{"compound": "Ba2LaTaO6", "space_group": "R-3", "method": "a calculation of effective masses (r²SCAN on HSE06's structure, without spin-orbit coupling)", "⟨m_h*⟩ [m_e]": 2.91, "electron DOS mass [m_e]": 2.12, "electron effective mass in the lightest direction [m_e]": 0.91, "electron effective mass in the heaviest direction [m_e]": 0.94, "vertical energy gap from the conduction band edge to the next band up [eV]": 0.13, "valence-band DOS effective mass [m_e]": 10.65}
{"compound": "O4 Si1 Tl4", "space_group": "P4₂/n", "method": "r²SCAN, averaged at 300 K", "⟨m_h*⟩ [m_e]": 1.47}
{"compound": "Bi2 Br3 Cl3", "space_group": "R32", "method": "r²SCAN+rVV10, averaged at 300 K", "⟨m_h*⟩ [m_e]": 0.42}
{"compound": "anti-K2NiF4-type Ba₄As₂O", "method": "a calculation of effective masses (r²SCAN on HSE06's structure, without spin-orbit coupling)", "⟨m_h*⟩ [m_e]": 0.47, "electron DOS mass [m_e]": 0.34, "electron effective mass in the lightest direction [m_e]": 0.23, "electron effective mass in the heaviest direction [m_e]": 0.85, "vertical energy gap from the conduction band edge to the next band up [eV]": 0.62, "valence-band DOS effective mass [m_e]": 1.00}
{"compound": "Hg1 O4 W1", "space_group": "C2/c", "method": "r²SCAN, averaged at 300 K", "⟨m_h*⟩ [m_e]": 1.33}
{"compound": "Ba1 O6 Si2 Zn1", "space_group": "C2/c", "method": "r²SCAN, averaged at 300 K", "⟨m_h*⟩ [m_e]": 3.48}
{"compound": "Ra3 S4 Sn1", "space_group": "Cmc2₁", "method": "r²SCAN+rVV10, averaged at 300 K", "⟨m_h*⟩ [m_e]": 0.96}
{"compound": "Ac2 Co1 Fe1 O6", "space_group": "C2/m", "method": "r²SCAN+U, averaged at 300 K", "⟨m_h*⟩ [m_e]": 0.86}
{"compound": "CdZnSeS", "space_group": "Pmm2", "method": "a calculation of effective masses (r²SCAN on HSE06's structure, without spin-orbit coupling)", "⟨m_h*⟩ [m_e]": 0.53, "electron DOS mass [m_e]": 0.14, "electron effective mass in the lightest direction [m_e]": 0.15, "electron effective mass in the heaviest direction [m_e]": 0.15, "vertical energy gap from the conduction band edge to the next band up [eV]": 2.16, "valence-band DOS effective mass [m_e]": 0.92}
{"compound": "Al1 Hg2 P1 Se2", "space_group": "Imm2", "method": "a calculation of effective masses (r²SCAN on HSE06's structure, without spin-orbit coupling)", "⟨m_h*⟩ [m_e]": 0.31, "electron DOS mass [m_e]": 0.09, "electron effective mass in the lightest direction [m_e]": 0.08, "electron effective mass in the heaviest direction [m_e]": 0.11, "vertical energy gap from the conduction band edge to the next band up [eV]": 2.30, "valence-band DOS effective mass [m_e]": 0.58}
{"compound": "Bi3 O2 S4 Y1", "space_group": "P4mm", "method": "r²SCAN+rVV10, averaged at 300 K", "⟨m_h*⟩ [m_e]": 0.27}
{"compound": "Cr1 H1 S2", "space_group": "R3m", "method": "r²SCAN+rVV10, averaged at 300 K", "⟨m_h*⟩ [m_e]": 4.07}
{"compound": "rhombohedral LaAlO3", "space_group": "R-3c", "method": "a calculation of effective masses (r²SCAN on HSE06's structure, without spin-orbit coupling)", "⟨m_h*⟩ [m_e]": 1.80, "electron DOS mass [m_e]": 1.32, "electron effective mass in the lightest direction [m_e]": 0.84, "electron effective mass in the heaviest direction [m_e]": 0.86, "vertical energy gap from the conduction band edge to the next band up [eV]": 0.00, "valence-band DOS effective mass [m_e]": 5.66}
{"compound": "γ-TeO₂", "method": "r²SCAN, averaged at 300 K", "⟨m_h*⟩ [m_e]": 3.64}
{"compound": "Cr1 Cu1 S2", "space_group": "R3m", "method": "r²SCAN, averaged at 300 K", "⟨m_h*⟩ [m_e]": 1.25}
{"compound": "Ga1 Nb1 O6 Sr2", "space_group": "I4/m", "method": "r²SCAN+rVV10, averaged at 300 K", "⟨m_h*⟩ [m_e]": 1.85}
{"compound": "double perovskite Cs₂AgAsCl₆", "space_group": "Fm3̄m", "method": "r²SCAN+rVV10, averaged at 300 K", "⟨m_h*⟩ [m_e]": 0.42}
{"compound": "Cs1 I7 Sb2", "space_group": "Fmm2", "method": "r²SCAN+rVV10, averaged at 300 K", "⟨m_h*⟩ [m_e]": 0.42}
{"compound": "Mo1 O3", "space_group": "C222₁", "method": "r²SCAN+D4, averaged at 300 K", "⟨m_h*⟩ [m_e]": 3.76}
{"compound": "rock-salt YN", "space_group": "Fm-3m", "method": "r²SCAN+rVV10, averaged at 300 K", "⟨m_h*⟩ [m_e]": 0.50}
{"compound": "Nb1 O5 V1", "space_group": "Cmcm", "method": "r²SCAN+rVV10, averaged at 300 K", "⟨m_h*⟩ [m_e]": 4.72}
{"compound": "K2PdCl6", "space_group": "Fm-3m", "method": "a calculation of effective masses (r²SCAN on HSE06's structure, without spin-orbit coupling)", "⟨m_h*⟩ [m_e]": 2.12, "electron DOS mass [m_e]": 1.62, "electron effective mass in the lightest direction [m_e]": 0.82, "electron effective mass in the heaviest direction [m_e]": 0.82, "vertical energy gap from the conduction band edge to the next band up [eV]": 0.85, "valence-band DOS effective mass [m_e]": 8.21}
{"compound": "smithsonite (ZnCO₃)", "space_group": "R3̄c", "method": "a calculation of effective masses (r²SCAN on HSE06's structure, without spin-orbit coupling)", "⟨m_h*⟩ [m_e]": 1.84, "electron DOS mass [m_e]": 1.15, "electron effective mass in the lightest direction [m_e]": 0.57, "electron effective mass in the heaviest direction [m_e]": 1.26, "vertical energy gap from the conduction band edge to the next band up [eV]": 0.54, "valence-band DOS effective mass [m_e]": 5.83}
{"compound": "zinc-blende CoO", "space_group": "F4̄3m", "method": "r²SCAN, averaged at 300 K", "⟨m_h*⟩ [m_e]": 3.32}